Q: What does MACE-MPA-0 (machine-learned potential) give for manganese boride (Mn$_{2}$B) (space group I4/mcm) (biaxially strained by +1.5% in the (001) plane)?
A: The ΔE vs. the undeformed cell is 5.026 meV/atom and the average in-plane stress (σ$_{xx}$ + σ$_{yy}$)/2 (tensile > 0) is 5.903 GPa.

Task: estimate the PET-OMat-S (machine-learned potential) result for AlLiSiGeO$_{6}$ (space group P2) (+1% biaxial strain parallel to (010), zero out-of-plane strain).
Answer: ΔE vs. the undeformed cell 2.206 meV/atom and average in-plane stress (σ$_{xx}$ + σ$_{yy}$)/2 (tensile > 0) 2.456 GPa

Task: estimate the DFT (r2SCAN) result for the Sc-Rh-Pd compound Sc$_{5}$RhPd$_{4}$ (space group P4/mmm) (biaxially strained by -1% in the (100) plane) (remark: doubtful).
Answer: ΔE vs. the undeformed cell 2.298 meV/atom

Task: estimate the PET-OMAD-S (machine-learned potential) result for niobium molybdenum oxide (Nb$_{2}$MoO$_{8}$) (space group Cmm2) (biaxially strained by +1% in the (001) plane).
Answer: ΔE vs. the undeformed cell 3.614 meV/atom and average in-plane stress (σ$_{xx}$ + σ$_{yy}$)/2 (tensile > 0) 4.169 GPa

Q: What does PET-OMat-S (machine-learned potential) give for Ge$_{3}$SeTe$_{2}$ (space group Pmmn) (uniaxial strain ∥ [100]: -1.2%)?
A: The ΔE vs. the undeformed cell is 0.577 meV/atom and the axial stress under uniaxial loading (tensile positive) is -0.602 GPa.

Q: What does DFT-PBEsol give for hafnium oxide (HfO$_{2}$) (space group Pmn2$_{1}$) (shear strain of +1.12% between the [100] and [010] directions)?
A: The ΔE vs. the undeformed cell is 0.397 meV/atom and the shear component of the stress tensor is 1.029 GPa.

Task: estimate the SevenNet-l3i5 (machine-learned potential) result for DyCu₂Si₂ (space group I4/mmm) (+2% strain along the [001] axis, no transverse cell relaxation).
Answer: ΔE vs. the undeformed cell 3.341 meV/atom and axial stress under uniaxial loading (tensile positive) 3.350 GPa

Task: estimate the PET-MAD-S 1.6 (machine-learned potential) result for HfTaNb4B8 (space group C2/m) (+1.5% biaxial strain in the (001) plane).
Answer: ΔE vs. the undeformed cell 8.084 meV/atom and average in-plane stress (σ$_{xx}$ + σ$_{yy}$)/2 (tensile > 0) 8.000 GPa